Within HISS, the (010) surface plane of Zn3CdSe2Te2 [Cm] (4.2 Å thick layer) is found to have a calculated energy gap of 3.74 eV.

The (10-10) surface plane of Cs3Cl2Br [P-3m1] (8.6 Å thick layer) was studied in HSE06@PBE, where its calculated energy gap equals 4.61 eV.

Within r²SCAN+D3(BJ), AuGaBrI3 [P1] is found to have a calculated energy gap of 2.55 eV.

Within LDA, the (100) surface of ScAlO3 perovskite [Pnma] (10.4 Å film) is found to have a calculated energy gap of 3.22 eV.

Within vdW-DF3-opt1, the (110) surface plane of BiIrP [P21/c] (8.6 Å thick layer) is found to have a calculated energy gap of 0.00 eV.

Within r²SCAN, the (11-20) surface of Pd2Ni2AgIn5 [P3m1] (4.4 Å film) is found to have a calculated energy gap of 0.00 eV.

The (11-20) surface plane of CuNiCa2 [R3m] (4.0 Å thick layer) was studied in HSE, where its calculated energy gap equals 0.00 eV.

Within HSE, the (001) surface plane of WTa2C3 [I4/mmm] (6.6 Å thick layer) is found to have a calculated energy gap of 0.00 eV.

Within HSE, the (110) surface plane of SnSiGe2 [Imm2] (11.8 Å thick hydrogen-passivated film) is found to have a calculated energy gap of 1.54 eV.

Within HSE06+D3, an atomically thin sheet of AlB3N2P2 [Cm] (1L) is found to have a calculated energy gap of 2.71 eV.

Within r²SCAN, Sr2BaTe3 [C2/c] is found to have a calculated energy gap of 2.09 eV.

Within HISS, a sheet of VMn3Te8 [R-3m] (2 layers) is found to have a calculated energy gap of 0.00 eV.

Within HSE12s+SOC, a thin (11-20)-oriented layer of Y4C2Te (roughly 7 angstroms thick, using the ordered phase's crystallographic axes, outermost tellurium atoms replaced by selenium) is found to have a calculated energy gap of 0.00 eV.

Within HLE17, RaAlSiH [P3m1] is found to have a calculated energy gap of 1.25 eV.

An atomically thin sheet of ThNAt [P4/nmm] (3-layer slab) was studied in r²SCAN+D3(BJ), where its calculated energy gap equals 2.97 eV.

Within HISS+SOC, a thin (110)-oriented layer of InZnHf2 (roughly 8 Å in thickness, outermost In sites occupied by Al) is found to have a calculated energy gap of 0.00 eV.